[r2SCAN+U shifted to the HSE06 gap] Rb4U3NbO12 in Im-3m: direct absorption onset at α = 10 μm⁻¹ = 4.67 eV, α_direct at λ = 589 nm = 0.00 per μm, ideal solar cell efficiency η (thickness L = 0.5 μm, direct absorption) = 0.1 %
[HSE06 hybrid DFT] TlOsHCl6 in Cm: theoretical smallest direct band-gap energy Eg,dir = 1.64 eV
[r2SCAN meta-GGA] AmReH9 in P63/mmc: magnetic moment per atom = 0.64 μ_B/atom
[r2SCAN meta-GGA] CuInSn4 in C2/c, no. 15: E_form = 0.14 eV/atom
[r2SCAN+U] CaNiPt3O8 in R-3m, no. 166: electron DOS mass mde = 6.2 m0, conduction-band effective DOS at 300 K = 3.9e+20 cm⁻³, energy separation to the next conduction band of the same spin = 0.00 eV, hole effective mass = 4.4 m0, hole density-of-states effective mass = 8.1 m0, effective density of states for holes at T = 300 K = 5.7e+20 cm⁻³
[r2SCAN meta-GGA] Cu3Se4 in C2/m, no. 12: C44 = 7.3 GPa, C55 = 9.3 GPa, C66 = 32.5 GPa, C15 = 5.4 GPa, C25 = 3.4 GPa, C35 = 2.4 GPa
[r2SCAN meta-GGA] MgHf2In3 in Cmmm, no. 65: C44 = 62.9 GPa, C55 = 74.7 GPa, C66 = 52.2 GPa
[r2SCAN meta-GGA] ordered Hf0.5Zr0.5O2 in P4/nbm, no. 125: hole eff. mass (ab plane) = 2.2 m0, hole effective mass along the c axis = 2.0 m0